First-principles data

[r²SCAN] ZnHgF3 (R-3c) (remark: doubtful: it includes the strain energy of another functional's geometry): E_f = -1.88 eV per atom
[revPBE] ScGa3O6 (No. 155) (remark: doubtful: it includes the strain energy of another functional's geometry): E_f = -2.02 eV per atom
[GGA-PBEsol] Al3MoTi4 (No. 8): E_f = -0.26 eV per atom
[GGA-PBE] ordered GaP0.5As0.5 (No. 8): E_f = -0.37 eV per atom